## AgHgPuO5 (#15)
DFT-r2SCAN results
formation energy per atom: -1.42 eV atom⁻¹

## Mg4Ag2Zn (R-3m)
DFT-r2SCAN results
width of the photon-energy range with hyperbolic dispersion: 0.00 eV
average interband ε₂ between 800 and 2500 nm: 41

## TaVW14 (#65)
DFT-r2SCAN results
mean Bader effective charge QB of Ta: 0.76 e
mean Bader effective charge QB of V: 0.89 e
mean Bader effective charge QB of W: -0.12 e

## (H3O)SO3Cl (#62)
r²SCAN+rVV10 results
O 2p orbital occupancy per atom: 4.8
centre of gravity of the occupied O 2p states with respect to the top of the valence band: -3.36 eV

## TiPdAg (P4/nmm)
DFT-r2SCAN results
bare plasma frequency ωpl: 3.69 eV
√⟨v_F²⟩: 4.17 ×10⁵ m/s
interconnect figure of merit ρλ: 18.2 ×10⁻¹⁶ Ω m²
min. plasma freq.: 2.93 eV
largest intraband plasma frequency: 4.01 eV
product of bulk resistivity and mean free path (ρ0λ) along the optimal axis: 16.2 ×10⁻¹⁶ Ω m²

## NiTi2O2(PO4)2 (#14)
r²SCAN+U results
magnetic moment on the nickel atom: 1.71 μ_B

## Na2ErWO4(PO4) (#73)
DFT-r2SCAN results
O 2p orbital occupancy per atom: 4.9
centre of gravity of the occupied O 2p states with respect to the top of the valence band: -1.90 eV

## Rb2AgCrCl6 (#225)
r²SCAN+U+rVV10 results
mean Bader effective charge QB of Rb: 0.88 e
mean Bader effective charge QB of Ag: 0.70 e
mean Bader effective charge QB of Cr: 1.64 e
mean Bader effective charge QB of Cl: -0.68 e

## Gd2O2(CN2) (gadolinium oxycarbodiimide) (#164)
DFT-r2SCAN results
minimum carbon–nitrogen bond distance d_min: 1.23 Å
minimum gadolinium–oxygen bond distance d_min: 2.27 Å

## Mg3BN3 (magnesium boronitride) (#123)
DFT-r2SCAN results
Vzz(B): -3.74 ×10²¹ V/m²
quadrupole asymmetry parameter for boron: 0.00
absolute value of eQV_zz/h at the boron nucleus: 3.67 MHz
highest nuclear quadrupole resonance frequency of boron: 1.84 MHz

## Tl2PdF4 (I4/mmm)
r²SCAN shifted to the HSE06 gap results
refractive index at 589 nm (E ⊥ c): 2.14
RI at 589 nm (along c): 1.97

## Sc3Fe (#71)
DFT-r2SCAN results
maximum local spin magnetic moment μ_spin within a sphere: 2.03 μ_B